Calculated properties

MS-PBEl gives Nb3TaCo4 (P4/mmm) a density of states within about 0.2 eV of the Fermi level of 0.432 states/eV per atom and a largest spin moment on one atom of 1.626 μB. SCAN+rVV10 gives ZrTaRu2 (P4/mmm) (+2.4% uniaxial strain along [100]) (remark: doubtful) an energy relative to the unstrained cell of 9.764 meV/atom. DFT (PBEsol) predicts that Fe2CoMn3 (P2/m) has a volume of 10.2 Å³/atom. r2SCAN+D3(BJ)-ATM gives HfVPt2Se8 (P2/m) (spins ferromagnetic) a volume of 22.5 Å³/atom.